DFT (r2SCAN) predicts that an O atom (bonded to 1 In and 2 Ga at 1.82 to 2.18 Å) in amorphous oxide of In and Ga in the atomic ratio 1:2 (defect-free quenched configuration #4) (remark: such values missed their lab check; a learned potential made the glass) has a nuclear quadrupole coupling constant C_Q of ¹⁷O of 5.30 MHz and a quadrupole asymmetry parameter η of 0.68. HSE06 on r²SCAN+rVV10 geometries predicts that the polar orthorhombic Pca21 phase of ZrO2 with sulfur on 1.56% of the anion sites (tetragonal-phase-mediated homogeneous ferroelectric switching, Zr32O63S supercell, zero external stress) (remark: not checked against measurements; probably an upper bound) has a transition-state energy for polarization switching, relative to the initial polar state of 50.7 meV per formula unit. r²SCAN+rVV10 on rev-vdW-DF2 geometries gives an ordered monolayer of C6H6O (R-OH → RO* + H*, R = phenyl, H* on a surface anion) on bare tetragonal SrTiO3(001), TiO2-ended (surface density 4.95 molecules per nm², 3 in each cell) (remark: this kind of calculation missed its lab check; such changes were mostly too negative) a vacuum level shift ΔE_vac on coating, excluding band bending of -0.34 eV. HSE06 on r²SCAN geometries gives an O atom (bonded to 3 In and 1 Zn at 2.01 to 2.18 Å) in amorphous indium gallium zinc oxide with an atomic ratio of In:Ga:Zn = 10:1:1 (defect-free quenched configuration #7) (remark: such values missed their lab check; a learned potential made the glass; the sign means little, as η is near 1) a nuclear quadrupole coupling constant C_Q of ¹⁷O of -2.62 MHz. DFT (r2SCAN) predicts that a Zn atom (bonded to 4 O; 3.56 Å from the defect) at an O vacancy (charge 0; the missing O was bonded to 3 In and 2 Zn; nearest metals Zn at 1.6 Å, In at 1.9 Å, In at 2.4 Å, Zn at 2.4 Å and In at 2.7 Å) in amorphous oxide of In and Zn in the atomic ratio 1:2 (remark: such values missed their lab check; a learned potential made the glass; includes a lasting rearrangement of the glass) has a C_Q(⁶⁷Zn) of -8.9 MHz and a quadrupole asymmetry parameter η of 0.89. r²SCAN+rVV10 predicts that reconstructed hydroxylated hexagonal La2O3(0001) (OH-terminated) with 10.0 OH/nm² replaced by Br (1.20 nm² surface cell) (remark: a rebuilt layer, which a real surface needn't reach) has a N_broken (back bonds, per cell) of 5. RPBE gives interphase-boundary diffusion of Al along the coincidence-matched Cu(111)/Ti(0001) interface (4:3 coincidence cell, rotation angle 30°, Ti strained by -0.6% and -0.6%) (remark: the same calculation in r2SCAN missed its lab check; an idealized interface) a substitutional Al energy relative to the most stable Al site there of 0.00 eV and a relative energy of the substitutional Al–vacancy pair on Cu sites, referenced to the most stable Al state there of 0.65 eV. DFT (r2SCAN) predicts that an In atom (bonded to 6 O at 2.13 to 2.23 Å) (the lower in coupling of 2 such) in In2O3 in the amorphous phase (defect-free quenched configuration #6) (remark: such values missed their lab check, which had only other elements; a learned potential made the glass) has a nuclear quadrupole interaction constant C_Q(¹¹⁵In) of 145 MHz and a quadrupole asymmetry parameter η of 0.75. r²SCAN on HSE06 geometries gives the Rh_Ga defect in beta-gallium oxide (charge +2, spin 1, on the Ga site with 6 O at a mean 2.00 Å, about Cs symmetry, nucleus: O with 1 Rh at 1.91 Å and 2 Ga at 1.91 to 2.05 Å, 1.91 Å from the atom with the most spin, mean of 2 alike) an e²qQ/h for ¹⁷O of -4.28 MHz and a N↑ − N↓ in the atom's Voronoi cell of 0.219 electrons. HSE06 (partly with r²SCAN force constants) + T-matrix and Boltzmann transport predicts that the C_i defect in ZB indium phosphide (1×10²⁰ cm⁻³ of defects in the +2 charge state, neglecting phonon-carrier scattering) (remark: the same calculation in r2SCAN missed its lab check on dopants that give free carriers; the defect's scattering is probably a little low; from a small supercell, whose images affect the defect strongly) has a phononic thermal conductivity k_ph at 200 K of 22.4 W/(m K), a phononic thermal conductivity k_ph at 400 K of 13.7 W/(m K) and a phononic thermal conductivity k_ph at 600 K of 10.1 W/(m K). hybrid DFT (HSE06) gives Tc on Al's site in wurtzite AlN (P63mc) (charge -1, spin 5/2, about C3v symmetry, nucleus: Al with 4 N at 1.84 to 1.91 Å, 3.12 Å from the atom with the most spin, mean of 6 alike) a ²⁷Al C_Q of -4.36 MHz, a η of 0.43, a N↑ − N↓ in the atom's Voronoi cell of 0.031 electrons, a s-projected spin magnetization within the atom's PAW sphere of 0.002 electrons, a p-orbital spin population in the atom's PAW sphere of 0.004 electrons and a d-projected spin magnetization within the atom's PAW sphere of 0.006 electrons. LC-ωPBE-D3(BJ)/SMD//B3LYP-D4 predicts that HCl-induced splitting of Al(OH)2(H2O)-OAl(OH)2(H2O) (Al2O3 model cluster) at its Al–O bond under aqueous conditions (3 additional explicit water molecules, 1 M preassociated etchant, incoming ligand binds to the metal first) (remark: this method missed its lab check; the change with temperature is unreliable; the vibrations don't confirm a saddle; the metal has fewer neighbors than in many solids, so may react far more easily than its film; the metal may hold too few waters; ωB97M-V's barriers on metals are below measured ones; forms with a further bridge, which can be much lower, were left out) has a log10 of the Eyring rate constant per bond (s⁻¹) at 80 °C and 1 M preassociated etchant of 5.3.